Calculated properties

Formula; Theory; Remark; Static dielectric constant
amorphous Zn₀.₇₄Sn₀.₁₄In₀.₁₂O₁.₂; r²SCAN; a learned potential made the glass; 13.4
amorphous Ga₀.₃₇Sn₀.₃Si₀.₂₂Zn₀.₁₁O₁.₇₀₅; r²SCAN; a learned potential made the glass; 11.2
amorphous Si78P12La10 oxide; r²SCAN; a learned potential made the glass; 5.27
amorphous Ga23Sb7Te70; r²SCAN; a learned potential made the glass; 24.8
amorphous Si70Sr24Al6 oxynitride with 68% N; r²SCAN; a learned potential made the glass; 9.46
amorphous Ge₀.₂₅Se₀.₄₆S₀.₂₉; r²SCAN; a learned potential made the glass; 6.87
amorphous ZrHfOxNy (Zr:Hf = 85:15, O:N = 91:9); r²SCAN; a learned potential made the glass; 23.7
amorphous Sn₀.₅₇In₀.₂Ga₀.₁₄Al₀.₀₉O₁.₇₈₅; r²SCAN; a learned potential made the glass; 14.1
amorphous Si₀.₇₅Al₀.₁₄Zn₀.₁₁O₁.₈₂; r²SCAN; a learned potential made the glass; 4.97
amorphous Al₀.₇Mg₀.₂₅Si₀.₀₅O₁.₄; r²SCAN; a learned potential made the glass; 8.67
amorphous Ta₀.₃₈Zr₀.₃₃Ti₀.₂₉O₂.₁₉; r²SCAN; a learned potential made the glass; 24.4
amorphous Hf₀.₅₁La₀.₄Ti₀.₀₉O₁.₈; r²SCAN; a learned potential made the glass; 22.6
amorphous Hf₀.₅₈Ti₀.₃₆Si₀.₀₆O₂; r²SCAN; a learned potential made the glass; 21.1
amorphous Ti₀.₄Zn₀.₂₇Ge₀.₁₈Ta₀.₁₅O₁.₈₀₅; r²SCAN; a learned potential made the glass; 18.3
amorphous Hf₀.₇₅Sr₀.₂₅O₁.₇₅; r²SCAN; a learned potential made the glass; 16.3
amorphous Ge₀.₁₁Te₀.₁Se₀.₇₉; r²SCAN; a learned potential made the glass; 10.8
amorphous Al60Si40 oxynitride with 31% N; r²SCAN; a learned potential made the glass; 8.16
amorphous In53Si20Sn14Ga13 oxide; r²SCAN; a learned potential made the glass; 12.4
amorphous Zr77Y23 oxide; r²SCAN; a learned potential made the glass; 21.2
amorphous Ge₀.₂Te₀.₃₆Se₀.₄₄; r²SCAN; a learned potential made the glass; 15.5
amorphous Al62Ca38 oxide; r²SCAN; a learned potential made the glass; 9.67
amorphous Ta₀.₅₂Ba₀.₁₉Ti₀.₁₇Nb₀.₁₂O₂.₁₃; r²SCAN; a learned potential made the glass; 20.6
amorphous Ti₀.₆₂Ge₀.₃₃Zr₀.₀₅O₂; r²SCAN; a learned potential made the glass; 16.2
amorphous Ge₀.₁₁Si₀.₃₇Te₀.₁₃Se₀.₃₉; r²SCAN; a learned potential made the glass; 9.99